Q: What does ωB97M-V//ωB97X-D3(BJ) give for the insertion reaction Al(CH$_{3}$)$_{2}$Cl + SiCl$_{2}$ → Al(SiCl$_{2}$CH$_{3}$)(CH$_{3}$)Cl in the gas phase?
A: The reaction Gibbs energy Δ$_{r}$G at 400 °C and 1 bar is -24.1 kJ mol⁻¹.